First-principles data

cubic LaO6PaRa2 in Fm-3m by HSE06 hybrid DFT → computed direct gap Eg^dir 4.90 eV, crystal density 8.16 g/cc
monoclinic Li2O2Zn in Pc by r2SCAN meta-GGA → computed direct gap Eg^dir 2.93 eV